We ran r²SCAN+SOC on Ga2Sb4N3P3 [P3m1, no. 156] and found that its energy of formation is 0.27 eV/atom. We ran PET-OMat-S (machine-learned potential) on hexagonal NiSe [P6_3/mmc, no. 194] and found that its energy of formation is -0.23 eV/atom. Experiment gives NiSe (phase not stated) a formation enthalpy of -0.319 eV/atom (precipitated).